Calculated properties

compound  case  method  remark  result
amorphous InGaZnO4 of low density (4.75 g/cm³)  metal atom (of those within 4 Å) whose 1s level changes most at an O vacancy (charge +2)  HSE06 ΔSCF on r²SCAN geometries  not checked against measurements; a learned potential made the glass; without the cell's charged background, about 0.2 eV higher per unit of positive charge; some sites include a lasting rearrangement of the glass  site-averaged Zn 2p CLS in 3-fold oxygen coordination (10 sites, site BE minus mean Zn BE in the defect-free film) 0.86 eV; site-averaged Zn 2p CLS in 4-fold oxygen coordination (4 sites, site BE minus mean Zn BE in the defect-free film) 0.09 eV
amorphous In-Zn mixed oxide with a molar In-to-Zn ratio of 1:1  Zn atom (neighbours O at 1.87, 1.87 and 1.93 Å; nearest metal In at 3.04 Å; 2.4 Å from the defect) at an O vacancy (charge +2; the missing O was bonded to 2 In and 2 Zn; nearest metals Zn at 2.4 Å, In at 2.5 Å, Zn at 2.7 Å, In at 2.8 Å and Zn at 2.9 Å)  LAK ΔSCF on r²SCAN geometries  not checked against measurements; a learned potential made the glass; without the cell's charged background, about 0.2 eV higher per unit of positive charge  Zn 2p chemical shift in binding energy, referenced to the average of all Zn sites in the defect-free film 0.93 eV
amorphous Ga-Zn mixed oxide with a molar Ga-to-Zn ratio of 1:5  Zn atom (neighbours O at 1.89, 2.00, 2.01 and 2.14 Å; nearest metal Ga at 2.97 Å; 2.6 Å from the defect) at interstitial H (charge +1; as a hydroxyl; nearest metals Zn at 2.6 Å, Zn at 2.6 Å, Zn at 2.7 Å, Zn at 3.1 Å and Ga at 3.4 Å)  HSE06 ΔSCF on r²SCAN geometries  not checked against measurements; a learned potential made the glass; includes a lasting rearrangement of the glass; without the cell's charged background, about 0.2 eV higher per unit of positive charge  Zn 2p chemical shift in binding energy, referenced to the average of all Zn sites in the defect-free film 0.40 eV
a-Al2O3 on a-InGaZn4O7  Zn atom (bonded to 2 O at 2.00 to 2.15 Å and 1 Al at 2.77 Å; 1.2 Å from the defect's centre; 0.6 Å into the amorphous InGaZn4O7 from the interface) at an O vacancy (charge 0; 0.1 Å into the amorphous Al2O3 from the interface) in a stack  r²SCAN ΔSCF on HSE06 geometries  atoms' shifts narrowly missed their lab check; one small model of the interface; includes a wider rearrangement of the stack  XPS binding-energy shift of Zn 2p from the same atom's defect-free value -0.15 eV
model 2 of an amorphous SiO2 film on amorphous InGaZnO4  Zn atom (bonded to 4 O at 1.93 to 2.15 Å; 3.7 Å from the defect's centre; 1.1 Å into the amorphous InGaZnO4 from the interface) at an O vacancy with added H (charge +3; 2.4 Å into the amorphous InGaZnO4 from the interface) in a stack  HSE06 ΔSCF  atoms' shifts narrowly missed their lab check; one small model of the interface; includes a wider rearrangement of the stack; an unsure alignment; atoms move off their sites; the passivant doesn't stay bonded at the defect  XPS binding-energy shift of Zn 2p from the same atom's defect-free value 0.14 eV
amorphous Ga-Zn mixed oxide with a molar Ga-to-Zn ratio of 1:2  Zn atom (with a share of the trapped electrons; neighbours O at 2.01, 2.04 and 2.08 Å; nearest metal Zn at 2.50 Å; 1.87 Å from the defect) at an O vacancy with one H 3.9 Å away (charge -1; as H on metal; the missing O was bonded to 4 Zn; the metals nearest to the vacant site are Zn at 1.6 Å, Zn at 1.8 Å, Zn at 1.9 Å, Zn at 2.1 Å and Zn at 2.9 Å)  HSE06 ΔSCF on r²SCAN geometries  not checked against measurements; a learned potential made the glass; it may ionize in a larger cell; metals trap two of the electrons, and in HSE06 such forms are almost never as stable as charge +1; without the cell's charged background, about 0.2 eV higher per unit of positive charge  Zn 2p chemical shift in binding energy, referenced to the average of all Zn sites in the defect-free film -0.33 eV
amorphous In-Ga-Zn oxide (In:Ga:Zn = 2:3:1)  Zn atom (neighbours O at 1.88, 1.97, 2.05, 2.08 and 2.50 Å; nearest metal In at 2.91 Å), defect-free, quenched sample 4  LAK ΔSCF on r²SCAN geometries  not checked against measurements; a learned potential made the glass  Zn 2p chemical shift in binding energy, referenced to the average of all Zn sites in the defect-free film 0.21 eV
amorphous Ga-Zn oxide (Ga:Zn = 1:1)  Zn atom (neighbours O at 2.07, 2.10, 2.10 and 2.27 Å; H at 1.66 Å; nearest metal Ga at 3.04 Å; 1.66 Å from the defect) at interstitial H (charge -1; as H on metal; nearest metals Zn at 1.7 Å, Zn at 1.7 Å, Ga at 3.1 Å, Ga at 3.2 Å and Ga at 3.4 Å)  HSE06 ΔSCF on r²SCAN geometries  not checked against measurements; a learned potential made the glass; usually not the lowest form at this charge; without the cell's charged background, about 0.2 eV higher per unit of positive charge  Zn 2p chemical shift in binding energy, referenced to the average of all Zn sites in the defect-free film -0.46 eV
amorphous phase of In-Ga-Zn-O with 2:1:3 cation stoichiometry  Zn atom (with a share of the trapped electrons; neighbours O at 1.92, 2.02 and 2.05 Å; nearest metal In at 2.55 Å; 6.4 Å from the defect) at an O vacancy holding one H (charge -1; as H on metal; the missing O was bonded to 3 In and 1 Zn; nearest metals In at 2.0 Å, Zn at 2.4 Å, In at 2.4 Å, In at 2.5 Å and Zn at 2.9 Å)  LAK ΔSCF on r²SCAN geometries  not checked against measurements; a learned potential made the glass; metals trap two of the electrons, and in HSE06 such forms are almost never as stable as charge +1; includes a lasting rearrangement of the glass; without the cell's charged background, about 0.2 eV higher per unit of positive charge  Zn 2p chemical shift in binding energy, referenced to the average of all Zn sites in the defect-free film 0.24 eV
amorphous In-Zn oxide (In:Zn = 1:2)  Zn atom (with a share of the trapped electrons; neighbours O at 1.93, 1.99 and 2.15 Å; nearest metal Zn at 2.36 Å; 2.96 Å from the defect) at interstitial H (charge -1; as a hydroxyl; nearest metals Zn at 2.2 Å, Zn at 2.5 Å, Zn at 2.6 Å, In at 2.8 Å and In at 2.9 Å)  HSE06 ΔSCF on r²SCAN geometries  not checked against measurements; a learned potential made the glass; it may ionize in a larger cell; metals trap two of the electrons, and in HSE06 such forms are almost never as stable as charge +1; without the cell's charged background, about 0.2 eV higher per unit of positive charge  Zn 2p chemical shift in binding energy, referenced to the average of all Zn sites in the defect-free film -0.98 eV
amorphous phase of In-Ga-Zn-O with 2:1:2 cation stoichiometry  Zn atom (neighbours O at 2.03, 2.03 and 2.05 Å; H at 1.54 Å; nearest metal Zn at 2.67 Å; 1.54 Å from the defect) at an O vacancy with one H 2.2 Å away (charge -1; as H on metal; the missing O was bonded to 1 In and 3 Zn; the metals nearest to the vacant site are Zn at 1.5 Å, In at 1.9 Å, Zn at 2.4 Å, Zn at 2.5 Å and Zn at 3.7 Å)  LAK ΔSCF on r²SCAN geometries  not checked against measurements; a learned potential made the glass; metals trap two of the electrons, and in HSE06 such forms are almost never as stable as charge +1; without the cell's charged background, about 0.2 eV higher per unit of positive charge  Zn 2p chemical shift in binding energy, referenced to the average of all Zn sites in the defect-free film 0.13 eV
amorphous phase of In-Ga-Zn-O with 1:1:4 cation stoichiometry  Zn atom (neighbours O at 1.92, 2.00 and 2.02 Å; H at 1.67 Å; nearest metal Zn at 2.86 Å; 1.67 Å from the defect) at interstitial H (charge -1; as H on metal; nearest metals Zn at 1.7 Å, In at 2.0 Å, Zn at 2.8 Å, In at 3.3 Å and Zn at 3.4 Å)  r²SCAN ΔSCF  not checked against measurements; a learned potential made the glass; usually not the lowest form at this charge; without the cell's charged background, about 0.2 eV higher per unit of positive charge  Zn 2p chemical shift in binding energy, referenced to the average of all Zn sites in the defect-free film 0.20 eV